DFT results

## 3C-SiC [#216], silver-on-carbon substitution (Ag_C), charge +3, defect conc. 1E20 cm-3, w/o free-carrier scattering
HSE06 (partly with r2SCAN force constants) + T-matrix and Boltzmann transport results
remark: the same calculation in r2SCAN missed its lab check on dopants that give free carriers; the defect's scattering is probably a little low; from a small supercell, whose images affect the defect strongly
mean phonon-defect scattering rate τ⁻¹ at 2 THz from the force-constant perturbation V_K alone: 0.96 ns⁻¹
mean phonon-defect scattering rate τ⁻¹ at 3 THz from the force-constant perturbation V_K alone: 340 ns⁻¹
mean phonon-defect scattering rate τ⁻¹ at 4 THz from the force-constant perturbation V_K alone: 23 ns⁻¹
mean phonon-defect scattering rate τ⁻¹ at 6 THz from the force-constant perturbation V_K alone: 28 ns⁻¹
mean phonon-defect scattering rate τ⁻¹ at 8 THz from the force-constant perturbation V_K alone: 110 ns⁻¹
mean phonon-defect scattering rate τ⁻¹ at 12 THz from the force-constant perturbation V_K alone: 120 ns⁻¹